Simulation summary

According to rev-vdW-DF2, CHCHCH adsorbed on Si/Ti-terminated C54-TiSi2(131) (axes a < b < c) has a shortest C-Si distance (adsorbate C, surface Si) of 1.90 Å, a shortest C-Ti distance (adsorbate C, surface Ti) of 2.22 Å, a length of the longest C-H bond within the adsorbed species of 1.11 Å and a longest intra-adsorbate C-C bond length of 1.44 Å.

According to rev-vdW-DF2, Hacac adsorbed on Co/Si-terminated CoSi2(110) (Hacac: acetylacetone (enol)) has a shortest C-Si distance (adsorbate C, surface Si) of 1.95 Å, a shortest O-Si distance (adsorbate O, surface Si) of 1.75 Å, a shortest C-Co distance (adsorbate C, surface Co) of 2.06 Å, a longest intra-adsorbate C-C bond length of 1.54 Å and a length of the longest C-O bond within the adsorbed species of 1.50 Å.

According to rev-vdW-DF2, the CO$_{2}$ adsorbate on the Si termination of NiSi$_{2}$(111) with an existing CO adlayer (7.8 CO nm⁻²) (supercell area of 1.15 nm²) (remark: the surface itself rearranges; the layer rearranges into a lower form than its reference; the layer has a lower arrangement that the search missed; the layer is metastable) has a shortest C-Si distance (adsorbate C, surface Si) of 1.96 Å, a shortest O-Si distance (adsorbate O, surface Si) of 1.72 Å and a length of the longest O-C bond within the adsorbed species of 1.39 Å.

At the rev-vdW-DF2 level, cyclo[CCCHCHCHCH] adsorbed on Si-terminated Mo5Si3(110) shows a shortest C-Si distance (adsorbate C, surface Si) of 1.88 Å, a shortest C-Mo distance (adsorbate C, surface Mo) of 2.68 Å and a longest intra-adsorbate C-C bond length of 1.43 Å.